Simulation summary

According to RPBE//rev-vdW-DF2, NH₂(ads) on Cl-precovered Mo(321) with an Cl areal density of 7.2 × 10^14 cm⁻² (surface cell area 1.11 nm²) (remark: the same calculation in rev-vdW-DF2 missed its lab check on clean surfaces) has a formation energy w.r.t. NH₃(g) + H₂(g) of -0.67 eV and an adsorption energy difference from the bare surface (positive if weaker) of 0.64 eV.